DFT results

molybdenum trioxide-II (shear strain of +1.5% between the [100] and [010] directions) was studied in EV93, where its optical absorption threshold at 10 per micron equals 3.128 eV, its reflectance R at λ = 589 nm equals 22.07 %, its index of refraction at 589 nm equals 2.772, its Im(ñ) at 589 nm equals 0.000, its index of refraction at 193 nm equals 1.636 and its Im(ñ) at 193 nm equals 0.953. As measured, unstrained MoO3 (Pnma) has a refractive index of 2.3. Within EV93, zinc germanium phosphide (space group Aem2) is found to have an optical absorption threshold at 10 per micron of 2.147 eV, a reflectance R at λ = 589 nm of 36.05 %, an index of refraction at 589 nm of 3.955, an Im(ñ) at 589 nm of 0.431, an index of refraction at 193 nm of 1.661 and an Im(ñ) at 193 nm of 2.693. In the lab, ZnGeP2 (I-42d) shows a refractive index of 3.14 (at 2300 nm). MgTe (space group Fm-3m) was studied in mBEEF, where its optical absorption threshold at 10 per micron equals 2.985 eV, its reflectance R at λ = 589 nm equals 25.94 %, its index of refraction at 589 nm equals 3.076, its Im(ñ) at 589 nm equals 0.000, its index of refraction at 193 nm equals 1.737 and its Im(ñ) at 193 nm equals 2.776. Tl3SeO3F3 (space group R3) (lattice fixed to that of Tl3TeO3F3) was studied in GGA-PBEsol, where its optical absorption threshold at 10 per micron equals 2.257 eV, its reflectance R at λ = 589 nm equals 18.70 %, its index of refraction at 589 nm equals 2.462, its Im(ñ) at 589 nm equals 0.358, its index of refraction at 193 nm equals 2.146 and its Im(ñ) at 193 nm equals 1.160. Within r²SCAN, Ca2SnZnO4 (space group P2/m) (at 16 GPa) is found to have an optical absorption threshold at 10 per micron of 1.974 eV, a reflectance R at λ = 589 nm of 25.74 %, an index of refraction at 589 nm of 2.861, an Im(ñ) at 589 nm of 0.710, an index of refraction at 193 nm of 2.350 and an Im(ñ) at 193 nm of 1.298. TiSeS4 (space group P2/m) was studied in rev-vdW-DF2, where its optical absorption threshold at 10 per micron equals 0.953 eV, its reflectance R at λ = 589 nm equals 41.17 %, its index of refraction at 589 nm equals 3.544, its Im(ñ) at 589 nm equals 1.857, its index of refraction at 193 nm equals 0.644 and its Im(ñ) at 193 nm equals 1.690. Within M11, CuCd2GaS4 (space group Pmn21) is found to have an optical absorption threshold at 10 per micron of 7.179 eV, a reflectance R at λ = 589 nm of 10.33 %, an index of refraction at 589 nm of 1.947, an index of refraction at 193 nm of 2.257 and an Im(ñ) at 193 nm of 0.000. MgHg2Zn3Se6 (space group Pmm2) was studied in evGW0@r²SCAN, where its optical absorption threshold at 10 per micron equals 2.871 eV, its reflectance R at λ = 589 nm equals 24.05 %, its index of refraction at 589 nm equals 2.885, its Im(ñ) at 589 nm equals 0.315, its index of refraction at 193 nm equals 2.640 and its Im(ñ) at 193 nm equals 1.784. Within r²SCAN, Sb2TeO6 (space group Aea2) is found to have an optical absorption threshold at 10 per micron of 3.253 eV, a reflectance R at λ = 589 nm of 17.52 %, an index of refraction at 589 nm of 2.421, an Im(ñ) at 589 nm of 0.193, an index of refraction at 193 nm of 2.240 and an Im(ñ) at 193 nm of 1.368. Cu2HgSnS4 (space group I-42m) (4 GPa) was studied in HSE, where its optical absorption threshold at 10 per micron equals 1.955 eV, its reflectance R at λ = 589 nm equals 27.95 %, its index of refraction at 589 nm equals 3.141, its Im(ñ) at 589 nm equals 0.539, its index of refraction at 193 nm equals 2.329 and its Im(ñ) at 193 nm equals 1.685. montroydite (mercuric oxide) (ε_[010] = -2.4%, uniaxial) was studied in r²SCAN+D4, where its optical absorption threshold at 10 per micron equals 2.816 eV, its reflectance R at λ = 589 nm equals 21.34 %, its index of refraction at 589 nm equals 2.692, its Im(ñ) at 589 nm equals 0.245, its index of refraction at 193 nm equals 1.836 and its Im(ñ) at 193 nm equals 1.129. As measured, unstrained HgO (montroydite, Pnma) has a refractive index of 2.5 (at 589 nm). Within evGW0@PBEsol, Sr2ZrTiO6 (space group P4/mmm) (lattice fixed to that of Ba2ZrTiO6) is found to have an optical absorption threshold at 10 per micron of 5.141 eV, a reflectance R at λ = 589 nm of 11.93 %, an index of refraction at 589 nm of 2.055, an Im(ñ) at 589 nm of 0.000, an index of refraction at 193 nm of 1.970 and an Im(ñ) at 193 nm of 1.069. Within TASK, Ga4AlP5 (space group I-4m2) is found to have an optical absorption threshold at 10 per micron of 3.684 eV, a reflectance R at λ = 589 nm of 24.55 %, an index of refraction at 589 nm of 2.964, an Im(ñ) at 589 nm of 0.000 and an Im(ñ) at 193 nm of 2.841. Within GW (G0W0@HSE06), lead selenide (space group I-43m) is found to have an optical absorption threshold at 10 per micron of 3.607 eV, a reflectance R at λ = 589 nm of 13.00 %, an index of refraction at 589 nm of 2.128, an Im(ñ) at 589 nm of 0.000, an index of refraction at 193 nm of 2.029 and an Im(ñ) at 193 nm of 2.496. When PbSe (Fm-3m) is measured, the refractive index is 4.7 (at 10600 nm, 298 K). InGa6P4Sb3 (space group Cm) (ε_[010] = +1.5%, uniaxial) was studied in r²SCAN, where its optical absorption threshold at 10 per micron equals 1.954 eV, its reflectance R at λ = 589 nm equals 38.59 %, its index of refraction at 589 nm equals 4.168, its index of refraction at 193 nm equals 1.110 and its Im(ñ) at 193 nm equals 2.592. Within GW (G0W0@HSE06), CuAu-ordered copper indium sulfide (space group P-4m2) is found to have an optical absorption threshold at 10 per micron of 2.397 eV, a reflectance R at λ = 589 nm of 23.32 %, an index of refraction at 589 nm of 2.817, an Im(ñ) at 589 nm of 0.354, an index of refraction at 193 nm of 2.536 and an Im(ñ) at 193 nm of 1.469. In the lab, CuInS2 (chalcopyrite, I-42d) shows a refractive index of 2.6. AgYS2O8 (space group C2/m) was studied in GGA-PBEsol, where its optical absorption threshold at 10 per micron equals 5.787 eV, its reflectance R at λ = 589 nm equals 6.951 %, its index of refraction at 589 nm equals 1.716, its Im(ñ) at 589 nm equals 0.000, its index of refraction at 193 nm equals 2.194 and its Im(ñ) at 193 nm equals 0.553. Within r²SCAN0, filled beta-cristobalite-type CsTaN2 is found to have an optical absorption threshold at 10 per micron of 4.176 eV, a reflectance R at λ = 589 nm of 15.26 %, an index of refraction at 589 nm of 2.282, an Im(ñ) at 589 nm of 0.000, an index of refraction at 193 nm of 1.619 and an Im(ñ) at 193 nm of 0.905. Within GGA-PBEsol, Sr2SnF8 (space group C2/m) is found to have an optical absorption threshold at 10 per micron of 6.441 eV, a reflectance R at λ = 589 nm of 4.210 %, an index of refraction at 589 nm of 1.516, an Im(ñ) at 589 nm of 0.000, an index of refraction at 193 nm of 1.696 and an Im(ñ) at 193 nm of 0.151. Within r²SCAN, double perovskite Ba2YSbO6 is found to have an optical absorption threshold at 10 per micron of 5.761 eV, a reflectance R at λ = 589 nm of 11.34 %, an index of refraction at 589 nm of 2.016, an Im(ñ) at 589 nm of 0.000, an index of refraction at 193 nm of 2.855 and an Im(ñ) at 193 nm of 0.725. Within PBE0, TiZr2S5Se (space group Cm) (-0.75% biaxial strain in the (001) plane) is found to have an optical absorption threshold at 10 per micron of 2.519 eV, a reflectance R at λ = 589 nm of 30.71 %, an index of refraction at 589 nm of 3.486, an Im(ñ) at 589 nm of 0.029, an index of refraction at 193 nm of 2.428 and an Im(ñ) at 193 nm of 1.531. Na2CdBr4 (space group Cmmm) (ε_[001] = -0.75%, uniaxial) was studied in HSE, where its optical absorption threshold at 10 per micron equals 5.322 eV, its reflectance R at λ = 589 nm equals 7.721 %, its index of refraction at 589 nm equals 1.770, its Im(ñ) at 589 nm equals 0.000, its index of refraction at 193 nm equals 2.129 and its Im(ñ) at 193 nm equals 0.521. Within GGA-PBEsol, cubic double perovskite strontium aluminum tantalate (+1.5% (110) biaxial strain) is found to have an optical absorption threshold at 10 per micron of 4.320 eV, a reflectance R at λ = 589 nm of 14.90 %, an index of refraction at 589 nm of 2.258, an Im(ñ) at 589 nm of 0.000 and an index of refraction at 193 nm of 2.005. BaSrAgAs (space group F-43m) was studied in HSE, where its optical absorption threshold at 10 per micron equals 0.845 eV, its reflectance R at λ = 589 nm equals 32.73 %, its index of refraction at 589 nm equals 1.958, its Im(ñ) at 589 nm equals 1.701, its index of refraction at 193 nm equals 1.374 and its Im(ñ) at 193 nm equals 1.741. Sn3PbO8 (space group Pm) (-1% (001) biaxial strain) was studied in r²SCAN, where its optical absorption threshold at 10 per micron equals 2.748 eV, its reflectance R at λ = 589 nm equals 17.38 %, its index of refraction at 589 nm equals 2.409, its Im(ñ) at 589 nm equals 0.205, its index of refraction at 193 nm equals 1.945 and its Im(ñ) at 193 nm equals 0.698. Ta2VO6 (space group P4_2/mnm) (+2% (001) biaxial strain) was studied in r²SCANh (remark: not the ground state), where its optical absorption threshold at 10 per micron equals 1.810 eV, its reflectance R at λ = 589 nm equals 25.28 %, its index of refraction at 589 nm equals 2.766, its Im(ñ) at 589 nm equals 0.790, its index of refraction at 193 nm equals 2.382 and its Im(ñ) at 193 nm equals 1.170. As4GeS8 (space group F-43m) (3 GPa) was studied in r²SCAN, where its optical absorption threshold at 10 per micron equals 1.871 eV, its reflectance R at λ = 589 nm equals 39.34 %, its index of refraction at 589 nm equals 4.193, its Im(ñ) at 589 nm equals 0.824, its index of refraction at 193 nm equals 1.679 and its Im(ñ) at 193 nm equals 2.203. Sr2AgO2Cl (space group R-3m) was studied in DD-r²SCANH, where its optical absorption threshold at 10 per micron equals 5.488 eV, its reflectance R at λ = 589 nm equals 8.251 %, its index of refraction at 589 nm equals 1.806, its Im(ñ) at 589 nm equals 0.000, its index of refraction at 193 nm equals 1.408 and its Im(ñ) at 193 nm equals 0.733. Within r²SCANh, 2H-YCuO2 (space group P63/mmc) (-3% biaxial strain in the (0001) plane) is found to have an optical absorption threshold at 10 per micron of 3.936 eV, a reflectance R at λ = 589 nm of 13.47 %, an index of refraction at 589 nm of 2.159, an Im(ñ) at 589 nm of 0.000, an index of refraction at 193 nm of 1.661 and an Im(ñ) at 193 nm of 0.442. Within revPBE0, Rb2KNb3O9 (space group P3m1) is found to have an optical absorption threshold at 10 per micron of 5.745 eV, a reflectance R at λ = 589 nm of 12.38 %, an index of refraction at 589 nm of 2.086, an Im(ñ) at 589 nm of 0.000, an index of refraction at 193 nm of 2.970 and an Im(ñ) at 193 nm of 1.069. Cd3GeO4 (space group P1) was studied in HLE17, where its optical absorption threshold at 10 per micron equals 2.766 eV, its reflectance R at λ = 589 nm equals 17.27 %, its index of refraction at 589 nm equals 2.412, its Im(ñ) at 589 nm equals 0.145, its index of refraction at 193 nm equals 1.408 and its Im(ñ) at 193 nm equals 0.761. Ga6As3P2Sb (space group Cm) was studied in LC-ωPBE, where its optical absorption threshold at 10 per micron equals 5.866 eV, its reflectance R at λ = 589 nm equals 19.99 %, its index of refraction at 589 nm equals 2.617, its Im(ñ) at 589 nm equals 0.000, its index of refraction at 193 nm equals 4.114 and its Im(ñ) at 193 nm equals 0.721.